formula & case & functional & remark & core-level C 1s binding-energy shift (relative to C bonded to H, N and C in gaseous pyridine) [eV] \\
\hline
monoclinic HfO$_2$($\bar{1}$11) fluorinated to 18.3 F atoms/nm² & C atom (bonded to H, N and C; one of 2 alike) of intact adsorbed pyridine, at a coverage of 0.76/nm² & PBEsol ΔSCF on r²SCAN+rVV10 geometries & not checked against measurements; the surface is metastable, as it has a lower form; a bond of the surface opens & 0.74 \\